L12 TaIr3
functional: r2SCAN
unscreened plasma frequency ω_p from the r²SCAN functional: 5.38 eV
electrical resistivity of a square nanowire 8 nm wide at 300 K (r2SCAN): 25.3 uOhm cm
electrical resistivity due to phonon scattering at 77 K, calculated with Ziman's formula and the r2SCAN functional: 1.13 uOhm cm
phonon-limited temperature coefficient of resistivity α (r2SCAN, 300 K): 0.36 % per K
r2SCAN Drude scattering time τ at 300 K: 21.8 fs
resistivity anisotropy ρ_max/ρ_min (r2SCAN): 1

TiP-type ZrAs (space group P63/mmc)
functional: r2SCAN
unscreened plasma frequency ω_p from the r²SCAN functional: 2.95 eV
electrical resistivity of a square nanowire 8 nm wide at 300 K (r2SCAN): 55.4 uOhm cm
electrical resistivity due to phonon scattering at 77 K, calculated with Ziman's formula and the r2SCAN functional: 5.30 uOhm cm
phonon-limited temperature coefficient of resistivity α (r2SCAN, 300 K): 0.37 % per K
r2SCAN Drude scattering time τ at 300 K: 15.2 fs
resistivity anisotropy ρ_max/ρ_min (r2SCAN): 1.61

ThBi2 (space group P4/nmm, No. 129)
functional: r2SCAN
unscreened plasma frequency ω_p from the r²SCAN functional: 4.57 eV
electrical resistivity of a square nanowire 8 nm wide at 300 K (r2SCAN): 42.0 uOhm cm
electrical resistivity due to phonon scattering at 77 K, calculated with Ziman's formula and the r2SCAN functional: 4.28 uOhm cm
phonon-limited temperature coefficient of resistivity α (r2SCAN, 300 K): 0.34 % per K
electron momentum relaxation time at 300 K (Drude model): 11.8 fs
resistivity anisotropy ρ_max/ρ_min (r2SCAN): 2.44

Sn4As3 (space group R-3m, No. 166)
functional: r2SCAN
unscreened plasma frequency ω_p from the r²SCAN functional: 4.96 eV
electrical resistivity of a square nanowire 8 nm wide at 300 K (r2SCAN): 37.2 uOhm cm
electrical resistivity due to phonon scattering at 77 K, calculated with Ziman's formula and the r2SCAN functional: 4.63 uOhm cm
phonon-limited temperature coefficient of resistivity α (r2SCAN, 300 K): 0.349 % per K
r2SCAN Drude scattering time τ at 300 K: 8.2 fs
resistivity anisotropy ρ_max/ρ_min: 2.05

LaRhAs (space group I4_1md, No. 109)
functional: r2SCAN
unscreened plasma frequency ω_p from the r²SCAN functional: 3.04 eV
electrical resistivity of a square nanowire 8 nm wide at 300 K (r2SCAN): 85.5 uOhm cm
electrical resistivity due to phonon scattering at 77 K, calculated with Ziman's formula and the r2SCAN functional: 16.69 uOhm cm
phonon-limited temperature coefficient of resistivity α (r2SCAN, 300 K): 0.35 % per K
r2SCAN Drude scattering time τ at 300 K: 6.3 fs
resistivity anisotropy ρ_max/ρ_min (r2SCAN): 1.59

cubic perovskite CaNiH3
functional: r2SCAN
unscreened plasma frequency ω_p from the r²SCAN functional: 5.23 eV
electrical resistivity of a square nanowire 8 nm wide at 300 K (r2SCAN): 5.9 uOhm cm
resistivity due to phonon scattering at 77 K, calculated with Ziman's formula: 0.13 uOhm cm
phonon-limited temperature coefficient of resistivity α (r2SCAN, 300 K): 0.80 % per K
r2SCAN Drude scattering time τ at 300 K: 67.9 fs
resistivity anisotropy ρ_max/ρ_min (r2SCAN): 1

Ti2TlC MAX phase
functional: r2SCAN
unscreened plasma frequency ω_p from the r²SCAN functional: 3.58 eV
electrical resistivity of a square nanowire 8 nm wide at 300 K (r2SCAN): 20.4 uOhm cm
electrical resistivity due to phonon scattering at 77 K, calculated with Ziman's formula and the r2SCAN functional: 1.22 uOhm cm
phonon-limited TCR at 300 K: 0.42 % per K
r2SCAN Drude scattering time τ at 300 K: 31.2 fs
resistivity anisotropy ρ_max/ρ_min (r2SCAN): 5.23

ThPtGa (space group P-62m, No. 189)
functional: r2SCAN
unscreened plasma frequency ω_p from the r²SCAN functional: 2.86 eV
electrical resistivity of a square nanowire 8 nm wide at 300 K (r2SCAN): 50.2 uOhm cm
electrical resistivity due to phonon scattering at 77 K, calculated with Ziman's formula and the r2SCAN functional: 9.15 uOhm cm
phonon-limited temperature coefficient of resistivity α (r2SCAN, 300 K): 0.34 % per K
electron momentum relaxation time at 300 K (Drude model): 13.7 fs
resistivity anisotropy ρ_max/ρ_min (r2SCAN): 1.68

LuAu2 (space group I4/mmm, No. 139)
functional: r2SCAN
unscreened plasma frequency ω_p from the r²SCAN functional: 5.24 eV
electrical resistivity of a square nanowire 8 nm wide at 300 K (r2SCAN): 22.0 uOhm cm
electrical resistivity due to phonon scattering at 77 K, calculated with Ziman's formula and the r2SCAN functional: 1.76 uOhm cm
phonon-limited temperature coefficient of resistivity α (r2SCAN, 300 K): 0.34 % per K
r2SCAN Drude scattering time τ at 300 K: 21.5 fs
resistivity anisotropy ρ_max/ρ_min: 1.25

CaNiGeN (space group P4/nmm)
functional: r2SCAN
unscreened plasma frequency ω_p from the r²SCAN functional: 3.35 eV
electrical resistivity of a square nanowire 8 nm wide at 300 K (r2SCAN): 35.5 uOhm cm
electrical resistivity due to phonon scattering at 77 K, calculated with Ziman's formula and the r2SCAN functional: 3.76 uOhm cm
phonon-limited TCR at 300 K: 0.39 % per K
r2SCAN Drude scattering time τ at 300 K: 14.4 fs
resistivity anisotropy ρ_max/ρ_min (r2SCAN): 2.84

V2CP MAX phase (space group P63/mmc)
functional: r2SCAN
unscreened plasma frequency ω_p from the r²SCAN functional: 4.18 eV
electrical resistivity of a square nanowire 8 nm wide at 300 K (r2SCAN): 28.2 uOhm cm
electrical resistivity due to phonon scattering at 77 K, calculated with Ziman's formula and the r2SCAN functional: 1.07 uOhm cm
phonon-limited temperature coefficient of resistivity α (r2SCAN, 300 K): 0.46 % per K
r2SCAN Drude scattering time τ at 300 K: 14.5 fs
resistivity anisotropy ρ_max/ρ_min (r2SCAN): 1.47

Ti6H (space group P-31m, No. 162)
functional: r2SCAN
unscreened plasma frequency ω_p from the r²SCAN functional: 3.54 eV
electrical resistivity of a square nanowire 8 nm wide at 300 K (r2SCAN): 100.0 uOhm cm
electrical resistivity due to phonon scattering at 77 K, calculated with Ziman's formula and the r2SCAN functional: 19.32 uOhm cm
phonon-limited temperature coefficient of resistivity α (r2SCAN, 300 K): 0.36 % per K
r2SCAN Drude scattering time τ at 300 K: 3.4 fs
resistivity anisotropy ρ_max/ρ_min: 1.45